According to r²SCAN, interstitial B paired with interstitial H in cubic Mo (space group Im$\bar{3}$m, #229) (supercell with 108 lattice sites) has a d(B–H) in the lowest-energy structure found of 3.60 Å.